{"compound": "Na2ZnSnSTe3", "space_group": "Cm", "method": "HISS", "calculated lowest direct band-gap energy E_dir [eV]": 1.348}
{"compound": "WPd4", "space_group": "I4/m", "method": "PBEsol", "calculated energy band gap [eV]": 0.0}